{"formula": "BaMn2O4(O2)2", "sg": "Fddd", "xc": "DFT-r2SCAN", "quadrupole coupling size (Mn) [MHz]": 75.2, "highest NQR line (Mn) [MHz]": 22.4}
{"formula": "Cu4As", "sg": "I4/m", "xc": "DFT-r2SCAN", "quadrupole coupling size (As) [MHz]": 22.6, "highest NQR line (As) [MHz]": 11.3}
{"formula": "C13H11ClN2OPt", "sg": "P-1", "xc": "r²SCAN+rVV10", "quadrupole coupling size (Cl) [MHz]": 34.1, "highest NQR line (Cl) [MHz]": 17.2}
{"formula": "indium gallium iridium oxide (InGaIrO6)", "sg": "P-31c", "xc": "DFT-r2SCAN", "quadrupole coupling size (Ga) [MHz]": 7.12, "highest NQR line (Ga) [MHz]": 3.56, "field gradient Vzz (O) [×10²¹ V/m²]": 6.89, "field gradient's asymmetry (O)": 0.87, "quadrupole coupling size (O) [MHz]": 4.27, "highest NQR line (O) [MHz]": 1.15}
{"formula": "Sr2CaSn9 intermetallic", "sg": "P4/mmm", "xc": "DFT-r2SCAN", "quadrupole coupling size (Ca) [MHz]": 0.273, "highest NQR line (Ca) [MHz]": 0.058}
{"formula": "rubidium copper manganese bromide (Rb3CuMn2Br9)", "sg": "P-3m1", "xc": "r²SCAN+U+rVV10", "quadrupole coupling size (Mn) [MHz]": 0.675, "highest NQR line (Mn) [MHz]": 0.202}
{"formula": "Ti2RuGa3 intermetallic", "sg": "P63/mmc", "xc": "DFT-r2SCAN", "quadrupole coupling size (Ru) [MHz]": 35.4, "highest NQR line (Ru) [MHz]": 10.5, "field gradient Vzz (Ga) [×10²¹ V/m²]": -7.82, "field gradient's asymmetry (Ga)": 0.23, "quadrupole coupling size (Ga) [MHz]": 32.3, "highest NQR line (Ga) [MHz]": 16.3}
{"formula": "SrMgAu4Zn2", "sg": "R-3m", "xc": "DFT-r2SCAN", "quadrupole coupling size (Mg) [MHz]": 1.09, "highest NQR line (Mg) [MHz]": 0.326, "field gradient Vzz (Zn) [×10²¹ V/m²]": 4.40, "field gradient's asymmetry (Zn)": 0.00, "quadrupole coupling size (Zn) [MHz]": 13.0, "highest NQR line (Zn) [MHz]": 3.89}
{"formula": "CaLaCu2Si2", "sg": "P-3m1", "xc": "DFT-r2SCAN", "quadrupole coupling size (La) [MHz]": 19.4, "highest NQR line (La) [MHz]": 4.16, "field gradient Vzz (Cu) [×10²¹ V/m²]": 5.99, "field gradient's asymmetry (Cu)": 0.00, "quadrupole coupling size (Cu) [MHz]": 31.8, "highest NQR line (Cu) [MHz]": 15.9}
{"formula": "Ni2InSi", "sg": "P63/mmc", "xc": "DFT-r2SCAN", "quadrupole coupling size (In) [MHz]": 15.7, "highest NQR line (In) [MHz]": 2.62, "field gradient Vzz (Si) [×10²¹ V/m²]": 7.05, "field gradient's asymmetry (Si)": 0.00}
{"formula": "scandium tantalum iridium antimonide (ScTaIr2Sb2)", "sg": "Pmn21", "xc": "DFT-r2SCAN", "quadrupole coupling size (Ta) [MHz]": 213, "highest NQR line (Ta) [MHz]": 42.6}
{"formula": "zinc gold indium sulfide (Zn2AuInS4)", "sg": "I-42m", "xc": "DFT-r2SCAN", "quadrupole coupling size (In) [MHz]": 110, "highest NQR line (In) [MHz]": 18.4, "field gradient Vzz (S) [×10²¹ V/m²]": 3.52, "field gradient's asymmetry (S)": 0.46, "quadrupole coupling size (S) [MHz]": 5.90, "highest NQR line (S) [MHz]": 3.05}
{"formula": "BaCaAg10", "sg": "Pmmm", "xc": "DFT-r2SCAN", "quadrupole coupling size (Ca) [MHz]": 2.25, "highest NQR line (Ca) [MHz]": 0.482}
{"formula": "MgAl2TeO6", "sg": "C2/c", "xc": "DFT-r2SCAN", "quadrupole coupling size (Al) [MHz]": 6.36, "highest NQR line (Al) [MHz]": 1.69, "field gradient Vzz (Te) [×10²¹ V/m²]": -32.8, "field gradient's asymmetry (Te)": 0.62}
{"formula": "Fr3Br2Cl", "sg": "P-3m1", "xc": "r²SCAN+rVV10", "quadrupole coupling size (Cl) [MHz]": 0.464, "highest NQR line (Cl) [MHz]": 0.232}
{"formula": "rubidium copper thorium telluride (RbCuThTe3)", "sg": "Cmcm", "xc": "r²SCAN+rVV10", "quadrupole coupling size (Cu) [MHz]": 1.46, "highest NQR line (Cu) [MHz]": 0.754, "field gradient Vzz (Th) [×10²¹ V/m²]": -3.19, "field gradient's asymmetry (Th)": 0.73, "quadrupole coupling size (Th) [MHz]": 240, "highest NQR line (Th) [MHz]": 66.3}